Computed values

unsupported (-111) nanosheet comprising 2 cationic layers of m-ZrO2 (P21/c), bare
functional: r²SCAN on r²SCAN+rVV10 geometries
remark: not checked against measurements
surface energy σ (mean of both faces): 1.11 J/m²
energy with respect to the bulk monoclinic (P21/c) phase: 769.8 meV per cation
absolute value of the vacuum-level discontinuity across the film: 0.00 eV

Rh2Si (Pnma), (102) surface, outer planes as cut: Si/Si2/Si/Rh at depths of 0.0/0.2/0.4/0.6 Å, axes: 5.5 × 3.9 × 7.4 Å
functional: rev-vdW-DF2
remark: not checked against measurements
surface energy σ (at mid-range chemical potentials): 2.21 J/m²
surface energy σ (Si-poor limit): 2.51 J/m²
surface energy σ (Si-rich limit): 1.92 J/m²